{"formula": "Sr3MoO6", "sg": "C2/m, no. 12", "xc": "evGW@r2SCAN", "photon energy at which the absorption coefficient reaches 10 μm⁻¹ [eV]": 5.120, "reflectance at 589 nm [%]": 11.58, "index of refraction at 589 nm": 2.032, "imaginary part of the refractive index at 589 nm": 0.000, "index of refraction at 193 nm": 1.789, "imaginary part of the refractive index at 193 nm": 1.616}
{"formula": "Ca2CuInO3S", "sg": "P4/nmm", "xc": "M06-SX", "photon energy at which the absorption coefficient reaches 10 μm⁻¹ [eV]": 4.101, "reflectance at 589 nm [%]": 14.41, "index of refraction at 589 nm": 2.224, "imaginary part of the refractive index at 589 nm": 0.000, "index of refraction at 193 nm": 2.320, "imaginary part of the refractive index at 193 nm": 0.751}